compound & space group & theory & remark & net spin moment [μ_B/atom] \\
\hline
VCoSi & Pnma & DFT-r2SCAN & - & 0.00 \\
CrCoIr$_2$ & Pmm2 & DFT-r2SCAN & the magnetic order is undecided & 0.08 \\
Th$_2$Al$_2$C$_3$ & Pnnm & DFT-r2SCAN & - & 0.00 \\
ullmannite-type IrSbSe & - & DFT-HSE06 & - & 0.00 \\
Sr$_2$Pt$_3$Si$_5$ & Ibam & DFT-r2SCAN & - & 0.00 \\
Zr2CuSi & Pmn21 & DFT-r2SCAN & - & 0.00 \\
La$_3$CuO$_6$ & P2/m & r2SCAN+U & - & 0.00 \\
Fe$_2$Rh$_5$Ge & Pbam & DFT-r2SCAN & - & 1.25 \\
GaNb$_2$VO$_8$ & P2$_1$2$_1$2 & DFT-r2SCAN & - & 0.00 \\
Tm$_5$RuIn$_4$ & P4/mmm & DFT-r2SCAN & 4f moments left out & 0.02 \\
Mg$_2$SnGeN$_4$ & Pmn2$_1$ & DFT-r2SCAN & - & 0.00 \\
BaCuSF & P4/nmm & DFT-r2SCAN & - & 0.00 \\
ZrTiSb & I4/mmm & DFT-r2SCAN & - & 0.00 \\
Sm$_2$PtGe$_2$ & C2/m & DFT-r2SCAN & 4f moments left out; the magnetic order is undecided & 0.04 \\
Ni$_2$GaGe & P2$_1$/m & r2SCAN+rVV10 & - & 0.00 \\
NaGaZrO$_4$ & Pmc2$_1$ & DFT-r2SCAN & - & 0.00 \\
K$_2$NaSb & P6$_3$/mmc & DFT-r2SCAN & - & 0.00 \\
Ti$_5$MoN$_6$ & C2/m & DFT-r2SCAN & - & 0.00 \\
monoclinic KCrF$_3$ & - & r2SCAN+U & - & 0.00 \\
Zn$_2$SiSe$_4$ & I$\bar{4}$ & DFT-r2SCAN & - & 0.00 \\
Na$_5$GaF$_8$ & Cmmm & DFT-r2SCAN & - & 0.00 \\
Zr$_2$S$_3$ & C2/m & DFT-PBEsol & - & 0.00 \\
LiBeAs & P4/nmm & r2SCAN+rVV10 & - & 0.00 \\
perovskite CsCaH$_3$ & Pm$\bar{3}$m & DFT-r2SCAN & - & 0.00 \\